Computed values

Task: estimate the r2SCAN result for Ag4Au4Al [Cm, #8] (+2% biaxial strain in the (001) plane).
Answer: distance from Ag to its farthest first-shell neighbor 3.063 Å and lattice strain Δd/d_0 of the (001) planes -3.057 %

Task: estimate the GFN1-xTB (tight binding) result for HfTiV2N4 [Pmm2, #25] (remark: without LO-TO splitting).
Answer: highest-frequency Γ mode without LO–TO splitting 639 cm^-1

Q: What does PET-MAD-S 1.6 (machine-learned potential) give for Hg2SnGeSb3P [P1, #1]?
A: The incompressibility is 47 GPa.

Q: What does r2SCAN give for TiCoSi [P-62m] (+0.75% shear strain between [11-20] and [0001])?
A: The electronic density of states near the Fermi level (within about 0.2 eV) is 0.656 states/eV per atom, the energy difference ΔE with respect to the unstrained lattice is 0.316 meV/atom and the stress in shear is 1.046 GPa.

Task: estimate the PBEsol result for BaCaAl4O8 [Pm, #6].
Answer: onset of the high-absorption region (α ≥ 10/μm) 5.246 eV, reflectivity at 589 nm 9.972 %, 589 nm refractive index 1.923, 589 nm extinction coefficient 0.000, 193 nm refractive index 2.278 and 193 nm extinction coefficient 0.339

Task: estimate the PBEsol result for Cs2MnCl4 [I4/mmm] (remark: not the ground state).
Answer: average volume per atom 31 Å³ per atom

Q: What does PBEsol give for RuGe2 [I4/mcm, #140]?
A: The elastic constant C33 is 304.2 GPa, the elastic constant C44 is 79.79 GPa, the highest phonon frequency at q = 0 for the cell used in the calculation is 289.9 cm^-1, the polycrystalline Poisson's ratio ν (Hill average) is 0.294, the polycrystalline P-wave velocity is 5.619 km/s and the S-wave velocity of the polycrystalline material is 3.034 km/s.

Q: What does r2SCAN+rVV10 give for Sr2ZrHfO6 [Fm-3m]?
A: The electron band mass is 0.50 m_e.

Q: What does HSE06 give for MoFeIr2 [P4/mmm] (+2.4% uniaxial strain along [001])?
A: The calculated band-gap energy is 0.0 eV.

Task: estimate the r2SCAN result for Cd3PbS2Te2 [R3m, #160].
Answer: calculated density 5.591 g/cc, average distance from each atom to its closest neighbor 2.710 Å, cell parameter a 4.359 Å, c lattice constant 46.77 Å and average nearest-neighbor distance at the 4-coordinate Pb site 3.053 Å

Task: estimate the HSE06 result for Ti3VO8 [Immm, #71].
Answer: average volume per atom 10 Å³ per atom

Q: What does PBEsol give for InGaZnO4 [R3m] (+1.5% biaxial strain in the (10-10) plane)?
A: The energy difference ΔE with respect to the unstrained lattice is 3.599 meV/atom and the avg. in-plane stress (+ = tension) is 3.494 GPa.

Q: What does r2SCAN+D3(BJ) give for Ba4Zr3Se10 [I4/mmm, #139]?
A: The calculated band-gap energy is 0.4 eV.

Q: What does HLE17 give for Hf2Co6C [Fm-3m, #225] (spins alternating (111) planes)?
A: The magnetic moment is 0.0 μ_B/atom.

Q: What does LDA give for C14H8Se2 [Pbca, #61] (at 2 GPa)?
A: The orientationally averaged effective hole mass (harmonic average) is 1.239 m_e.

Q: What does PET-MAD-S 1.6 (machine-learned potential) give for NiPd2CuSn4 [C2/m, #12] (+1.2% uniaxial strain along [001])?
A: The average volume per atom is 19 Å³ per atom.

Q: What does rVV10 give for C6H5IN2 [P-1, #2] (remark: without LO-TO splitting)?
A: The highest-frequency Γ mode without LO–TO splitting is 3142 cm^-1.

Q: What does LAK give for Sr2Pd4ZnGe3 [P-4m2, #115] (on the lattice of Sr2Pd4ZnSi3)?
A: The electronic density of states near the Fermi level (within about 0.2 eV) is 0.471 states/eV per atom.

Task: estimate the r2SCAN result for HfZrTa6Ge4 [Amm2, #38].
Answer: electronic density of states near the Fermi level (within about 0.4 eV) 0.352 states/eV per atom

Q: What does AM05 give for K2MnGeF6 [R-3, #148] (spins 120° spiral)?
A: The calculated band-gap energy is 2.2 eV.

Task: estimate the TASK result for Mg7MnO8 [P4/mmm, #123].
Answer: max. atomic spin moment m_s 4.576 μB and median optical transition energy 13.89 eV

Task: estimate the LDA result for InAl2As3 [Imm2] (+1% uniaxial strain along [001]).
Answer: orientationally averaged effective hole mass (harmonic average) 0.174 m_e, energy difference ΔE with respect to the unstrained lattice 0.507 meV/atom and applied uniaxial stress (σ > 0 for tension) 0.687 GPa

Task: estimate the MACE-MPA-0 (machine-learned potential) result for Ni3AgCu2Al2 [R3m, #160] (remark: without LO-TO splitting).
Answer: highest-frequency Γ mode without LO–TO splitting 288 cm^-1

Q: What does MACE-MPA-0 (machine-learned potential) give for NbCo2NiSi5 [P3m1, #156]?
A: The G_H is 61.49 GPa, the polycrystalline Young's modulus (Hill) is 165.1 GPa, the elastic constant C11 is 256.4 GPa, the elastic constant C12 is 119.0 GPa, the elastic constant C13 is 138.3 GPa and the elastic constant C33 is 270.9 GPa.

Q: What does PBE0 give for alpha-SeO2?
A: The onset of the high-absorption region (α ≥ 10/μm) is 6.170 eV, the reflectivity at 589 nm is 10.32 %, the 589 nm refractive index is 1.947, the 589 nm extinction coefficient is 0.000, the 193 nm refractive index is 2.907 and the 193 nm extinction coefficient is 0.425.
In experiments on it, the refractive index is 1.76 (at 589 nm).

Task: estimate the AM05 result for TaGe [Fm-3m, #225].
Answer: incompressibility 165 GPa

Q: What does PBEsol give for Zr4TiNbN6 [Amm2, #38]?
A: The average volume per atom is 11 Å³ per atom.

Task: estimate the LAK result for GePb8C3 [P3m1, #156] (+1% biaxial strain in the (0001) plane).
Answer: electronic density of states near the Fermi level (within about 0.4 eV) 0.388 states/eV per atom

Task: estimate the HSE06 result for CaIrAl4Si2 [P4/mmm] (+2.4% shear strain between [100] and [001]).
Answer: electronic density of states near the Fermi level (within about 0.2 eV) 0.141 states/eV per atom

Q: What does rMS-RPBEl give for ZnO [P3m1]?
A: The onset of the high-absorption region (α ≥ 10/μm) is 2.644 eV, the reflectivity at 589 nm is 13.46 %, the 589 nm refractive index is 2.069, the 589 nm extinction coefficient is 0.381, the 193 nm refractive index is 2.044 and the 193 nm extinction coefficient is 0.572.
Experimentally, ZnO (zincite, P63mc) has a refractive index of 2.

Q: What does PBEsol give for Mg2Ti4CN [P-3m1, #164] (-3% uniaxial strain along [0001], other dimensions held)?
A: The electronic density of states near the Fermi level (within about 0.2 eV) is 0.697 states/eV per atom, the energy difference ΔE with respect to the unstrained lattice is 8.921 meV/atom and the applied uniaxial stress (σ > 0 for tension) is -6.568 GPa.

Task: estimate the rigid-ion Morse (force field) result for MnO [R-3m, #166] (-2.4% biaxial strain in the (0001) plane) (remark: doubtful).
Answer: energy difference ΔE with respect to the unstrained lattice 10.57 meV/atom and avg. in-plane stress (+ = tension) -6.694 GPa